Computed values

Task: estimate the r²SCAN+rVV10 result for the reaction [C2H5O]* + Hf(MeCp)2Me(OMe) → Me* + [C2H5O]Hf(MeCp)2(OMe) (Hf(MeCp)2Me(OMe) = methoxo(methyl)bis(methylcyclopentadienyl)hafnium) at a full inhibitor layer of ethanol (bound by EtOH → C2H5O* + ½ H2; 5.7 per nm²), less one molecule per cell, on bare Ru(0001) (1.57 nm² cell) (remark: an unconfirmed saddle).
Answer: reacting Hf-O distance at the transition state 2.89 Å, reacting Hf-C distance at the transition state 2.81 Å, reacting C-Ru distance at the transition state 3.40 Å and reacting O-Ru distance at the transition state 2.14 Å

Q: What does r²SCAN+rVV10 give for the reaction [C2F3O2]* + HfCp(NMe2)3 → NMe2* + [C2F3O2]Hf(C5H5)(NMe2)2 (HfCp(NMe2)3 = (cyclopentadienyl)tris(dimethylamido)hafnium) at a full inhibitor layer of CF3COOH (bound by CF3COOH + NH2* → C2O2F3* + NH3; 3.4 per nm²) on amorphous Si$_3$N$_4$ film surface with NH$_2$ and NH site densities of 4.3 and 4.3 nm⁻², respectively (in-plane cell area 1.16 nm²) (remark: one patch of a glass that a learned potential made; the slab has a lower form)?
A: The reacting Hf-O distance at the transition state is 3.71 Å, the reacting N-Si distance at the transition state is 2.64 Å, the reacting Hf-N distance at the transition state is 2.28 Å and the reacting O-Si distance at the transition state is 1.79 Å.